## MnFe2Ge3 in Cmmm, #65
PET-OMat-S (machine-learned potential) results
remark: without LO-TO splitting
highest phonon wavenumber at q = 0 (without LO–TO splitting): 304 cm⁻¹

## LuAuAg in I4mm, #107
MACE-MPA-0 (machine-learned potential) results
remark: without LO-TO splitting
highest phonon wavenumber at q = 0 (without LO–TO splitting): 137 cm⁻¹

## FeCoPd in Pnma
PET-OMat-S (machine-learned potential) results
remark: without LO-TO splitting
highest phonon wavenumber at q = 0 (without LO–TO splitting): 263 cm⁻¹

## Zn5MnPt6 in Immm, #71
SevenNet-0 (machine-learned potential) results
remark: not the ground state; without LO-TO splitting
highest phonon wavenumber at q = 0 (without LO–TO splitting): 213 cm⁻¹

## Sn3Zn2CdSe3Te3 in P31m, #157
PET-MAD-S 1.6 (machine-learned potential) results
remark: without LO-TO splitting
highest phonon wavenumber at q = 0 (without LO–TO splitting): 194 cm⁻¹

## Ge4STe3 in R3m
DFT-PBEsol results
remark: without LO-TO splitting
highest phonon wavenumber at q = 0 (without LO–TO splitting): 231 cm⁻¹

## CoNi5 in P4/mmm, #123
MEAM (force field) results
remark: without LO-TO splitting
highest phonon wavenumber at q = 0 (without LO–TO splitting): 319 cm⁻¹

## La2AgAuSn4 in Amm2, #38
DFT-PBEsol results
remark: without LO-TO splitting
highest phonon wavenumber at q = 0 (without LO–TO splitting): 161 cm⁻¹

## C14H10N2 in P21/c
rVV10 results
remark: without LO-TO splitting
highest phonon wavenumber at q = 0 (without LO–TO splitting): 3455 cm⁻¹

## ZrFeH in Pmma
SevenNet-l3i5 (machine-learned potential) results
remark: without LO-TO splitting
highest phonon wavenumber at q = 0 (without LO–TO splitting): 1306 cm⁻¹

## Ge9Sn in I-4, #82
PET-OMAD-S (machine-learned potential) results
remark: without LO-TO splitting
highest phonon wavenumber at q = 0 (without LO–TO splitting): 275 cm⁻¹

## W4Cr9 in R-3m, #166
MACE-MPA-0 (machine-learned potential) results
remark: without LO-TO splitting
highest phonon wavenumber at q = 0 (without LO–TO splitting): 231 cm⁻¹

## Cr4RhPt in F-43m, #216
PET-OMat-S (machine-learned potential) results
remark: without LO-TO splitting
highest phonon wavenumber at q = 0 (without LO–TO splitting): 284 cm⁻¹

## Co2Ga2Sn in P-3m1, #164
DFT (r2SCAN) results
remark: without LO-TO splitting
highest phonon wavenumber at q = 0 (without LO–TO splitting): 274 cm⁻¹

## K2Ge2Se5 in P21/c, #14
DFT-PBEsol results
remark: without LO-TO splitting
highest phonon wavenumber at q = 0 (without LO–TO splitting): 318 cm⁻¹

## 211 MAX phase Hf2AlC
DFT-PBEsol results
remark: without LO-TO splitting
highest phonon wavenumber at q = 0 (without LO–TO splitting): 613 cm⁻¹

## Zr2CoPtSi2 in C2/m, #12
PET-OMat-S (machine-learned potential) results
remark: without LO-TO splitting
highest phonon wavenumber at q = 0 (without LO–TO splitting): 374 cm⁻¹

## BaSrO2 in P-6m2, #187, under uniaxial strain of +2% in the [11-20] direction, other dimensions fixed
DFT-PBEsol results
remark: without LO-TO splitting
highest phonon wavenumber at q = 0 (without LO–TO splitting): 440 cm⁻¹

## MgCu7O8 in Cm, #8
SevenNet-l3i5 (machine-learned potential) results
remark: doubtful: it relaxed to a cell whose proportions differ from the given one's by over 8%; without LO-TO splitting
highest phonon wavenumber at q = 0 (without LO–TO splitting): 502 cm⁻¹

## Cd2Hg2ZnTe5 in I-4m2
DFT-PBEsol results
remark: without LO-TO splitting
highest phonon wavenumber at q = 0 (without LO–TO splitting): 169 cm⁻¹

## Y6Ir4AgAu in I4/mmm, #139
MACE-MPA-0 (machine-learned potential) results
remark: without LO-TO splitting
highest phonon wavenumber at q = 0 (without LO–TO splitting): 179 cm⁻¹

## Au3Ni4 in C2/m, #12
PET-OMat-S (machine-learned potential) results
remark: without LO-TO splitting
highest phonon wavenumber at q = 0 (without LO–TO splitting): 219 cm⁻¹

## L21 UNi2In, biaxially strained by +2.4% in the (001) plane
DFT-PBEsol results
remark: without LO-TO splitting
highest phonon wavenumber at q = 0 (without LO–TO splitting): 166 cm⁻¹

## AuCu3-type lanthanum tristannide
DFT (LDA) results
remark: without LO-TO splitting
highest phonon wavenumber at q = 0 (without LO–TO splitting): 152 cm⁻¹

## MgCu2PbSe4 in I-4, #82
PET-OMAD-S (machine-learned potential) results
remark: without LO-TO splitting
highest phonon wavenumber at q = 0 (without LO–TO splitting): 272 cm⁻¹

## Hf2CAs in P63/mmc, #194
hybrid DFT (HSE06) results
remark: without LO-TO splitting
highest phonon wavenumber at q = 0 (without LO–TO splitting): 526 cm⁻¹

## TaIr3Al2 in P63/mmc
PET-OMAD-S (machine-learned potential) results
remark: without LO-TO splitting
highest phonon wavenumber at q = 0 (without LO–TO splitting): 380 cm⁻¹

## TiCoSn in P-62m, #189
PET-OMat-S (machine-learned potential) results
remark: without LO-TO splitting
highest phonon wavenumber at q = 0 (without LO–TO splitting): 254 cm⁻¹

## Sc2Cu2Al2InSn in Cmmm, #65
PET-MAD-S 1.6 (machine-learned potential) results
remark: without LO-TO splitting
highest phonon wavenumber at q = 0 (without LO–TO splitting): 320 cm⁻¹

## CuB2GeO6 in R-3, #148
MACE-MPA-0 (machine-learned potential) results
remark: without LO-TO splitting
highest phonon wavenumber at q = 0 (without LO–TO splitting): 1159 cm⁻¹

## LaCu4In in Cmmm
PET-OMat-S (machine-learned potential) results
remark: without LO-TO splitting
highest phonon wavenumber at q = 0 (without LO–TO splitting): 216 cm⁻¹

## Mo4Ru3Co in I4/mmm, #139
SevenNet-0 (machine-learned potential) results
remark: without LO-TO splitting
highest phonon wavenumber at q = 0 (without LO–TO splitting): 202 cm⁻¹